First-principles data

Rh2Sn(001) surface [Pnma], 16.0 Å thin film / SOGGA / work function 4.58 eV
Ga4SiO8(001) surface [C2/m], 15.1 Å thin film / HSE06 / ionization energy 7.71 eV
KRb2Ag3O6 [P2/m] / PBEsol (remark: doubtful) / static dielectric constant 9.3
ordered Hf0.5Ti0.5Ni(010) surface [P2_1/m], 4.0 Å thin film / PBEsol / surface energy 2.21 J/m2